Simulation summary

| Compound | System | Method | Remark | Core-level Cl 2p3/2 binding energy (from the vacuum level of the adsorbate-free surface, calibrated to one measured line) [eV] |
|---|---|---|---|---|
| monoclinic HfO2(-111) hydroxylated to 2.3 bridged and 2.3 terminal OH groups/nm² | Cl atom (bonded to Si) of intact adsorbed SiCl2, adsorbate coverage of 0.76 per nm² | r2SCAN ΔSCF on r2SCAN+rVV10 geometries | its lab check passed, but had no case like this; at best metastable, as a reacted form is lower | 203.76 |